Q: What does r2SCAN+SOC give for purple plague (AuAl2) [Fm-3m]?
A: The density of states within about 0.2 eV of the Fermi level is 0.283 states/eV per atom and the mean Fermi velocity is 10.59 10⁵ m/s.

Task: estimate the BEEF-vdW result for intermetallic Cu₆Al [R3̄m].
Answer: density of states within about 0.2 eV of the Fermi level 0.300 states/eV per atom

Task: estimate the BEEF-vdW result for intermetallic Zr₅NiZn₄(101) surface [P4/mmm] (9.6 Å film).
Answer: density of states within about 0.2 eV of the Fermi level 0.980 states/eV per atom

Task: estimate the DFT-HSE06 result for a (100)-oriented film of intermetallic NiAu₂In (about 8 Å thick ({110} on the underlying tetragonal axes)) (remark: doubtful).
Answer: density of states within about 0.2 eV of the Fermi level 0.329 states/eV per atom

Q: What does BEEF-vdW give for intermetallic HfPdCu(110) surface [I4mm] (7.1 Å film)?
A: The density of states within about 0.2 eV of the Fermi level is 0.686 states/eV per atom.

Task: estimate the DFT (LDA) result for intermetallic Co₂AgCu [I4/mmm].
Answer: density of states within about 0.2 eV of the Fermi level 1.282 states/eV per atom, mean Fermi velocity 2.423 10⁵ m/s, spin polarisation near the Fermi level -74.97 % and largest spin moment on one atom 1.674 μB

Q: What does DFT-PBEsol give for As1 C1 Ti2(112̄0) surface [R3̄m] (9.5 Å film)?
A: The density of states within about 0.2 eV of the Fermi level is 0.554 states/eV per atom.

Q: What does optPBE-vdW give for intermetallic La₃Pt₂In₃(101̄0) surface [P6̄2m] (13.5 Å film)?
A: The density of states within about 0.2 eV of the Fermi level is 0.743 states/eV per atom.

Task: estimate the r2SCAN+D3(BJ)-ATM result for the (010) surface of NbPdSi [Pnma] (7.5 Å film).
Answer: density of states within about 0.2 eV of the Fermi level 0.707 states/eV per atom

Q: What does PBEsol+SOC give for Ti2Ag3 [P4/nmm]?
A: The density of states within about 0.2 eV of the Fermi level is 0.546 states/eV per atom, the largest spin moment on one atom is 0.438 μB and the largest orbital moment on one atom, in size is 0.008 μB.

Q: What does HSE03 give for the (001) face of Sc₂CrC₂ (scandium chromium carbide) [C2/m] (22.0 Å film)?
A: The density of states within about 0.2 eV of the Fermi level is 0.481 states/eV per atom.

Q: What does DFT-PBEsol give for the (100) surface of Sn2MnTe4 [C2/m] (6.8 Å film)?
A: The density of states within about 0.2 eV of the Fermi level is 0.407 states/eV per atom, the spin polarisation near the Fermi level is 36.49 % and the largest spin moment on one atom is 3.663 μB.